First-principles data

| formula | case | functional | mean separation of the defect's aluminum atom from 4 neighbouring oxygen atoms [Å] |
|---|---|---|---|
| A-type La2O3 | pair made of substitutional Al on the La site and substitutional Sr on the La site, charge -1, C1 but nearly Cs symmetry | RPBE at r2SCAN's lattice | 1.812 |